First-principles data

Q: What does SevenNet-l3i5 (machine-learned potential) give for Ti<sub>5</sub>Pt<sub>5</sub>Ge<sub>2</sub>Si<sub>3</sub> in Imm2, No. 44?
A: The formation energy is -0.93 eV per atom.

Q: What does GGA-PBEsol give for Zr<sub>4</sub>NiAg in P4/mcc, No. 124?
A: The formation energy is -0.18 eV per atom.

Q: What does GGA-PBEsol give for PbZn<sub>2</sub>CdSSe<sub>3</sub> in Pmm2, No. 25?
A: The formation energy is -0.50 eV per atom.

Q: What does LDA give for V<sub>3</sub>MnGa<sub>2</sub>C<sub>2</sub> in P3m1, No. 156 (remark: doubtful: it includes the strain energy of another functional's geometry)?
A: The formation energy is -0.48 eV per atom.

Task: estimate the HSE06 result for MoSi<sub>3</sub>C<sub>4</sub> in Cm, No. 8 (remark: doubtful: it includes the strain energy of another functional's geometry).
Answer: formation energy 0.16 eV per atom

Task: estimate the MS1 result for K<sub>2</sub>Li<sub>2</sub>RhO<sub>4</sub> in C2/m, No. 12 (remark: doubtful: it includes the strain energy of another functional's geometry).
Answer: formation energy -1.49 eV per atom

Q: What does vdW-DF3-opt2 give for Cd<sub>2</sub>Si<sub>2</sub>PAs<sub>3</sub> in C2, No. 5?
A: The formation energy is -0.11 eV per atom.

Q: What does HSE06 give for ZrMoN2 in P31m (remark: doubtful: it includes the strain energy of another functional's geometry)?
A: The formation energy is -1.07 eV per atom.

Task: estimate the r²SCAN result for Y2Sc4Ge3O2 in I4/mmm.
Answer: formation energy -1.85 eV per atom

Task: estimate the OFR2 result for WCuAl in P3<sub>1</sub>12, No. 151 (remark: doubtful: it includes the strain energy of another functional's geometry).
Answer: formation energy 0.21 eV per atom

Q: What does GGA-PBEsol give for RbTeS<sub>2</sub> in P1, No. 1?
A: The formation energy is -0.51 eV per atom.

Q: What does r²SCAN give for scandium(III) telluride in C2/m, No. 12?
A: The formation energy is -1.46 eV per atom.

Q: What does BEEF-vdW give for TiIr<sub>2</sub>RhAl<sub>4</sub> in R-3m, No. 166 (remark: not the ground state; doubtful: it includes the strain energy of another functional's geometry)?
A: The formation energy is -0.82 eV per atom.

Q: What does HSE06 give for Au<sub>4</sub>Cu in I4/m, No. 87 (remark: doubtful: it includes the strain energy of another functional's geometry)?
A: The formation energy is -0.02 eV per atom.

Q: What does TM give for Cu<sub>2</sub>SnS<sub>2</sub>Se in Cmc2<sub>1</sub>, No. 36 (remark: doubtful: it includes the strain energy of another functional's geometry)?
A: The formation energy is -0.27 eV per atom.

Task: estimate the MACE-MPA-0 (machine-learned potential) result for CoZnSn in Ama2, No. 40.
Answer: formation energy -0.07 eV per atom

Q: What does r²SCAN give for La<sub>2</sub>Y<sub>2</sub>Hf<sub>3</sub> in Amm2, No. 38?
A: The formation energy is 0.18 eV per atom.

Task: estimate the GGA-PBEsol result for Ca<sub>3</sub>PtAl<sub>3</sub>Sn<sub>2</sub> in P-62m, No. 189.
Answer: formation energy -0.70 eV per atom

Q: What does GGA-PBEsol give for La<sub>2</sub>Y<sub>4</sub>LiAg<sub>5</sub> in I4/mmm, No. 139?
A: The formation energy is -0.24 eV per atom.

Task: estimate the r²SCAN result for TiAuCu<sub>2</sub> in Fm-3m, No. 225.
Answer: formation energy -0.20 eV per atom

Task: estimate the LDA result for Cu<sub>2</sub>InAlS<sub>2</sub>Se<sub>2</sub> in C2, No. 5 (remark: doubtful: it includes the strain energy of another functional's geometry).
Answer: formation energy -0.63 eV per atom

Q: What does LDA give for Pb<sub>2</sub>Cd<sub>2</sub>Sn<sub>4</sub>Te<sub>3</sub>S<sub>5</sub> in Cm, No. 8 (remark: doubtful: it includes the strain energy of another functional's geometry)?
A: The formation energy is -0.47 eV per atom.

Q: What does vdW-DF3-opt2 give for A15 Ti3Ir in Pm-3n (remark: doubtful: it includes the strain energy of another functional's geometry)?
A: The formation energy is -0.59 eV per atom.

Q: What does HSE06 give for Cu<sub>3</sub>Al in P3m1, No. 156 (remark: doubtful: it includes the strain energy of another functional's geometry)?
A: The formation energy is -0.05 eV per atom.
Experiment gives Cu3Al (phase not stated) a formation enthalpy of -16.8 kcal/mol (298 K).